Simulation summary

| formula | space group | system | theory | remark | result |
|---|---|---|---|---|---|
| amorphous Co35Al65 | - | melt-quenched, atoms at rest | r²SCAN + Kubo-Greenwood on PBEsol geometries | this method missed its lab check on glasses; a learned potential made the glass | zero-temperature resistivity 220 μΩ-cm |
| palladium silicide (Pd2Si) | P-62m, #189 | random distribution of palladium vacancies, 5.8 defects per 100 lattice sites, i.e. 9% of the Pd sublattice, static lattice, directionally averaged | PBEsol + Kubo-Greenwood | not checked against measurements; the extrapolation to zero broadening is over 20% unsure; part may come from the host's own distortion; a cell changed shape, which a film might not allow | ρ0 42.3 μΩ-cm; residual resistivity per unit defect concentration 7.3 μΩ cm per % of sites |
| amorphous solid Ti72Si18N10 | - | liquid-quenched, without atomic vibrations | r²SCAN + Kubo-Greenwood on PBEsol geometries | this method missed its lab check on glasses; a learned potential made the glass | zero-temperature resistivity 201 μΩ-cm |
| niobium silicide (NbSi2) | P6_222, #180 | antisite mixing between the sublattices, LRO parameter 0.76, ordered = 1, random = 0, no phonons, orientation-averaged | LDA + Kubo-Greenwood on PBEsol geometries | not checked against measurements | ρ0 202 μΩ-cm |